Compound  Symmetry  System  Functional  Remark  Calculated band gap E_g [eV]
TlAuI2  C2/m  +1% uniaxial strain along [001]  DFT-HSE06  -  2.47
Cd5S2Se3  R3m  +1% biaxial strain in the (0001) plane, other dimensions held  vdW-DF2  doubtful: the gap is so narrow that the bands may be crossed or inverted  0.09